Computed values

Crystal, Symmetry, Functional, Remark, Result
VMnFe2, "F-43m, No. 216", r2SCAN, -, formation enthalpy -0.1 eV/atom
La2Cu3Al5, Ibam, r2SCAN, -, "ħω_p (intraband, unscreened) 4.05 eV; unscreened plasma energy (minimum over polarisation directions) 3.91 eV; lowest plasmon frequency 13.27 eV; solar energy absorption of an opaque layer 41 %; fraction of daylight transmitted by a 10-nm-thick film 25 %; hyperbolic bandwidth 0.00 eV"
Tb6Mn23, "Fm-3m, No. 225", r2SCAN, -, cell volume per atom 18 Å³/atom
Sr2Pd4AlSn3, "P-4m2, No. 115", r2SCAN, -, Sr 4d PDOS at EF (states/eV/Sr atom) 0.54; Pd 4d PDOS at EF (states/eV/Pd atom) 0.27; Al 3p PDOS at EF (states/eV/Al atom) 0.63; Sn 5s PDOS at EF (states/eV/Sn atom) 0.052; Sn 5p PDOS at EF (states/eV/Sn atom) 0.63
Pd12In3Sb, P4/mmm, r2SCAN, -, imaginary dielectric function ε2 (interband only) at 3 eV 11; imaginary dielectric function ε2 (interband only) at 5 eV 5.4
PbSe, "Cmcm, No. 63", r²SCAN+rVV10, elastically unstable, C11 86.6 GPa; C12 5.0 GPa; C13 51.8 GPa; C22 58.4 GPa; C23 13.3 GPa; C33 85.1 GPa
KLiPbS2, "C2/m, No. 12", r²SCAN+rVV10, -, electron effective mass m* 0.36 m₀
AgRuH2Cl8, "P-1, No. 2", r²SCAN+rVV10, -, number of electrons in occupied 4d states per Ag atom 9.8; centre of gravity of the occupied Ag 4d states with respect to the top of the valence band -2.21 eV; number of electrons in occupied 4d states per Ru atom 6.1; centre of gravity of the occupied Ru 4d states with respect to the top of the valence band -3.99 eV; number of electrons in occupied 1s states per H atom 0.4; centre of gravity of the occupied H 1s states with respect to the top of the valence band -6.28 eV